DFT results

| crystal | case | theory | remark | result |
|---|---|---|---|---|
| decomposition of adsorbed CH2OH to adsorbed CH2 and adsorbed OH on the Pt(111) surface | - | optB88-vdW//rev-vdW-DF2 | the same calculation in rev-vdW-DF2 missed its lab check | ETS − EIS, with the adsorbed reactant as initial state 1.39 eV |
| elementary step RhO(acac)* → RhO* + acac* over the Rh(211) slab | acac: acetylacetonate | r²SCAN+rVV10//rev-vdW-DF2 | the same calculation in rev-vdW-DF2 missed its lab check; the slab's lower magnetic state isn't used | ETS − EIS, with the adsorbed reactant as initial state 0.31 eV |
| the reaction SiI3CH3* → CH3* + SiI3* on Si-terminated C49-TiSi2(021) (axes a < c < b) | - | r²SCAN+rVV10//rev-vdW-DF2 | the same calculation in rev-vdW-DF2 missed its lab check; a lower path, on which other bonds change too, may exist; only an estimate, as no saddle converged | ETS − EIS, with the adsorbed reactant as initial state 0.65 eV; Ea,app (from the gas-phase reactant) 0.13 eV |
| surface decomposition of SiClCH3* to SiCH3* + Cl* on the Si termination of tetragonal-phase MoSi2(112) | - | rev-vdW-DF2 | this method missed its lab check | ETS − EIS, with the adsorbed reactant as initial state 0.30 eV |